Calculated properties

According to HSE06 on r2SCAN geometries, a Ga atom (bonded to 5 O; 3.62 Å from the defect) at an O vacancy (charge 0; the missing O was bonded to 1 In and 2 Zn; nearest metals Zn at 1.2 Å, In at 1.8 Å, Zn at 2.5 Å, Zn at 3.3 Å and Zn at 3.3 Å) in a-In–Ga–Zn–O with cation ratio In:Ga:Zn = 2:1:3 (remark: such values missed their lab check; a learned potential made the glass) has a quadrupole coupling C_Q of ⁷¹Ga of 13.6 MHz.
According to HSE06 on r2SCAN geometries, a Ga atom (bonded to 4 O; 3.17 Å from the defect) at an O vacancy holding one H (charge -1; as H on metal; the missing O was bonded to 2 Ga and 1 Zn; nearest metals Ga at 1.5 Å, Ga at 1.7 Å, Zn at 2.3 Å, Ga at 3.2 Å and Ga at 3.3 Å) in a-In–Ga–Zn–O with cation ratio In:Ga:Zn = 1:3:2 (remark: such values missed their lab check; a learned potential made the glass; metals trap two of the electrons, and in HSE06 such forms are almost never as stable as charge +1) has a quadrupole coupling C_Q of ⁷¹Ga of 18.9 MHz.